According to r²SCAN, CaP in P-62m (remark: without LO-TO splitting) has an ω_max(Γ) of 438 cm-1.
According to HISS, KMgCuS2 in P2/c (4.5 GPa) has a theoretical smallest valence-to-conduction band gap at the same k-point of 3.687 eV.
At the PBEsol level, ZnCd5Se6 in P31m shows a lattice thermal conductivity (κxx + κyy + κzz)/3 at 300 K of 5.096 W/(m K), a lattice thermal conductivity perpendicular to the c axis at 300 K of 4.912 W/(m K), a lattice thermal conductivity κL along c at 300 K of 5.464 W/(m K) and an orientation-averaged phonon thermal conductivity at 300 K for isotopically pure material of 5.173 W/(m K).
At the PBEsol level, epsilon-Bi2O3 ((100) biaxial strain, ε = +1.5%) (remark: without LO-TO splitting) shows an ω_max(Γ) of 581 cm-1.
According to r²SCAN, CdHgZnTe3 in Imm2 has a softest optical mode frequency at q = 0 (negative if unstable) of 24.09 cm-1, a lattice thermal conductivity (κxx + κyy + κzz)/3 at 300 K of 1.476 W/(m K) and an orientation-averaged phonon thermal conductivity at 300 K for isotopically pure material of 1.489 W/(m K).
At the HSE06 level, InGaAlBAsN3 in P1 shows a theoretical electronic band gap of 1.20 eV.
At the HSE12s level, BaZn3Si in R3m shows an electronic density of states near the Fermi level (within about 0.2 eV) of 0.496 states/eV per atom.
At the HISS level, Ga5N3P2 in R3m shows a theoretical electronic band gap of 0.00 eV.
According to LDA, Sr4CdCuP2As2 in Pm has a formation energy per atom of -0.82 eV/atom.
At the Hartree-Fock level, Ga2Al5As2Sb5 in R3m (under uniaxial strain of +2.4% in the [0001] direction) shows an average volume per atom of 28.9 Å³ per atom.
According to AM05, LaCoAl5 in P4/mmm (1.5 GPa) has an electronic density of states near the Fermi level (within about 0.2 eV) of 0.274 states/eV per atom.
At the HSE06 level, ordered Ga0.6Al0.4As0.2Sb0.8 in Imm2 (under uniaxial strain of -1.5% in the [010] direction) shows a theoretical electronic band gap of 0.96 eV.
According to HSE06, NaFeSe2 in I-4m2 (remark: not the ground state; doubtful) has an average volume per atom of 23.4 Å³ per atom.
According to optB88-vdW, MgCd2Zn2Se5 in I-4m2 (remark: doubtful: it includes the strain energy of another functional's geometry) has a formation energy per atom of -0.78 eV/atom.
According to MACE-MPA-0+D3(BJ) (machine-learned potential), Lu2SSeH2 in P-3m1 has a formation energy per atom of -1.62 eV/atom.
According to PBEsol, ordered Cd0.25Hg0.5Zn0.25Te in Cm has an average volume per atom of 32.6 Å³ per atom.
At the PET-MAD-S 1.6+D3(BJ) (machine-learned potential) level, CsK2Br3 in P-3m1 (remark: without LO-TO splitting) shows an ω_max(Γ) of 146 cm-1.
According to SG4, CsRb2As in Fm-3m has a bulk modulus B0 of 13 GPa.
According to PET-MAD-S 1.6 (machine-learned potential), SrMgAu5 in I-4m2 has an average volume per atom of 20.3 Å³ per atom.
According to PET-MAD-S 1.6 (machine-learned potential), Cu6InGa in P-6m2 has an average volume per atom of 13.0 Å³ per atom.
According to r2SCAN+rVV10, TiMn2S6 in P-3m1 has a length of lattice vector a of 3.378 Å, a c lattice constant of 16.92 Å, a density ρ of 3.476 g/cm3 and a ⟨dNN⟩ of 2.366 Å.
At the PBEsol level, KMgBi in P4/nmm (remark: without LO-TO splitting) shows an ω_max(Γ) of 248 cm-1.
At the rVV10 level, VZr2S6 in P-31m shows a formation energy per atom of -1.40 eV/atom.
At the HSE06 level, ordered Mg0.5Hg0.5SnP2 in I-4 (under uniaxial strain of -1.6% in the [001] direction) shows a mean ε_trans of 0.582 %.